an isolated pair of neutral B and Zn atoms, lowest electronic state found, spin-unrestricted / scalar-relativistic r2SCAN / expectation value of the total spin-squared operator S² at r = 1.4 Å 3.77 / expectation value of the total spin-squared operator S² at r = 1.5 Å 3.77 / expectation value of the total spin-squared operator S² at r = 1.6 Å 3.77 / expectation value of the total spin-squared operator S² at r = 1.8 Å 0.92 / expectation value of the total spin-squared operator S² at r = 2 Å 0.89
free pair of neutral palladium and rhenium atoms, lowest electronic state found, unrestricted calculation / scalar-relativistic r2SCAN / expectation value of the total spin-squared operator S² at r = 0.4 Å 2.10 / expectation value of the total spin-squared operator S² at r = 0.45 Å 3.76 / expectation value of the total spin-squared operator S² at r = 0.5 Å 3.76 / expectation value of the total spin-squared operator S² at r = 0.6 Å 8.75 / expectation value of the total spin-squared operator S² at r = 0.7 Å 8.75 / expectation value of the total spin-squared operator S² at r = 0.8 Å 3.88